Computed values

| formula | space group | case | functional | remark | result |
|---|---|---|---|---|---|
| NbKO3 | P4mm, No. 99 | uniaxial strain ε = -1.5% along [001] | DFT-r2SCAN | - | lowest optical phonon at the zone centre (negative if imaginary) -155.6 cm⁻¹ |
| Pt2CdZnMg2O8 | Imm2, No. 44 | uniaxial strain ε = +1% along [010] | DFT-PBEsol | - | lowest optical phonon at the zone centre (negative if imaginary) 107.6 cm⁻¹ |
| CoCa3C4 | C2/m, No. 12 | - | DFT-PBEsol | - | lowest optical phonon at the zone centre (negative if imaginary) 79.62 cm⁻¹ |
| AlMn | P4/mmm, No. 123 | 10 GPa | DFT-HSE06 | doubtful | lowest optical phonon at the zone centre (negative if imaginary) 324.0 cm⁻¹ |
| Nb2Li2Se3S | P3m1, No. 156 | uniaxial strain ε = +3% along [11-20] | DFT-HSE06 | - | lowest optical phonon at the zone centre (negative if imaginary) 46.42 cm⁻¹ |
| Zn2Hg2BeSe5 | I-4m2, No. 119 | under uniaxial strain of +2.4% in the [100] direction, other dimensions fixed | DFT-PBEsol | - | lowest optical phonon at the zone centre (negative if imaginary) 25.14 cm⁻¹ |
| ZnRuBa2O6 | Fm-3m, No. 225 | - | DFT-r2SCAN | not the ground state | lowest optical phonon at the zone centre (negative if imaginary) 120.7 cm⁻¹ |
| Pt2RbKCs2C4 | Cm, No. 8 | ε_biax = -3% in the (010) plane, all other strains zero | DFT-r2SCAN | - | lowest optical phonon at the zone centre (negative if imaginary) -25.09 cm⁻¹ |
| LaSrPS | R3m, No. 160 | - | DFT-PBEsol | - | lowest optical phonon at the zone centre (negative if imaginary) 99.93 cm⁻¹ |
| B3P2Sb | P3m1, No. 156 | (0001)-plane biaxial strain: +0.5% | DFT-r2SCAN | - | lowest optical phonon at the zone centre (negative if imaginary) 129.5 cm⁻¹; mean lattice thermal conductivity at 300 K 132.0 W/(m K); lattice thermal conductivity across the c axis at 300 K 160.8 W/(m K); lattice thermal conductivity along the c axis at 300 K 74.59 W/(m K); mean lattice thermal conductivity at 300 K with a single isotope of each element 151.6 W/(m K) |
| SnS2 | R-3m, No. 166 | - | PET-MAD-S 1.6+D3(BJ) (machine-learned potential) | - | lowest optical phonon at the zone centre (negative if imaginary) 24.25 cm⁻¹ |
| CsInRuH6 | P312 | - | DFT-r2SCAN | - | lowest optical phonon at the zone centre (negative if imaginary) 36.58 cm⁻¹ |
| AlIn5As6 | P3m1, No. 156 | - | DFT-r2SCAN | - | lowest optical phonon at the zone centre (negative if imaginary) 29.63 cm⁻¹ |
| Zn2Mg2S3Te | Amm2, No. 38 | - | DFT-HSE06 | - | lowest optical phonon at the zone centre (negative if imaginary) 53.99 cm⁻¹ |
| CrB-type YGe | Cmcm, No. 63 | (001)-plane biaxial strain: +1.6% | vdW-DF3-opt1 | - | lowest optical phonon at the zone centre (negative if imaginary) 101.5 cm⁻¹ |
| MgGa2SnN4 | I-42m | - | DFT-r2SCAN | - | lowest optical phonon at the zone centre (negative if imaginary) 176.8 cm⁻¹; mean electronic relative permittivity 5.732; long-wavelength refractive index (mean over directions) 2.394 |